At the PET-MAD-S 1.6 (machine-learned potential) level, IrTaV$_{2}$ (#131) shows an elastic stiffness c44 of 89.18 GPa, a ν$_{VRH}$ of 0.303, an isotropic aggregate V$_{P}$ of 5.187 km/s, an isotropic aggregate V$_{S}$ of 2.760 km/s and a Debye temperature (elastic) of 373.4 K.

According to SevenNet-0 (machine-learned potential), AuNiZr$_{2}$ (#99) has an elastic stiffness c44 of 8.90 GPa, a ν$_{VRH}$ of 0.441, an isotropic aggregate V$_{P}$ of 4.128 km/s, an isotropic aggregate V$_{S}$ of 1.345 km/s and a Debye temperature (elastic) of 172.3 K.